Simulation summary

cyclo[CH₂CH₂CHCHCH](ads) on Ni₂Al₃(101̄1), Al-terminated was studied in rev-vdW-DF2, where its closest C(ads)–Al(surf) contact equals 2.02 Å and its d_max(C-C) within the adsorbate equals 1.56 Å.